Task: estimate the r2SCAN-D4//ωB97X-D3(BJ) result for the gas-phase ligand exchange GeCl3CH3 + Al(CH3)3 → GeCl2(CH3)2 + Al(CH3)2Cl (remark: not checked against measurements).
Answer: Δ‡H at 298 K (singlet PES, referenced to separated reactants) 43.8 kJ mol⁻¹

Q: What does rev-vdW-DF2 give for the reaction Co(Me-amd)2* → Co(CH3NC(CH3)NCH2)(Me-amd)* + H* on Co/Si-terminated CoSi(100) precovered with 2.6 Me-amd per nm² (1.56 nm² cell, Me-amd: N,N'-dimethylacetamidinate) (remark: this method missed its lab check on clean surfaces' barriers; the surface itself rearranges; the layer rearranges into a higher form than its reference, and a lower one may exist; the clean surface was searched harder than the layer; it binds differently on the clean surface)?
A: The TS energy shift, covered minus clean surface, gas-referenced is 3.70 eV.